formula & symmetry & theory & bulk modulus K [GPa] \\
\hline
Zn$_{2}$Ca$_{2}$P$_{3}$ & C2/m, no. 12 & r²SCAN & 69 \\
GaMnBi$_{2}$O$_{6}$ & P1, no. 1 & r2SCAN+U & 103 \\
SrCaRh2N2 & P-4m2 & r²SCAN & 109 \\
IrCoSrGe$_{2}$ & I$\bar{4}$m2, no. 119 & r²SCAN & 85 \\
In$_{4}$AuPt & P4/mmm, no. 123 & r²SCAN & 90 \\
Ni$_{3}$PtO$_{8}$B$_{2}$ & C2/m, no. 12 & r2SCAN+U & 180 \\
Au$_{8}$Ca$_{3}$Si$_{3}$ & C2/m, no. 12 & r²SCAN & 90 \\
Al$_{4}$B$_{6}$O$_{15}$ & R3, no. 146 & r²SCAN & 113 \\